DFT results

[r2SCAN] Cl2CuFV (space group C2/m), at 6 GPa (remark: doubtful): calculated bandgap energy = 1.3 eV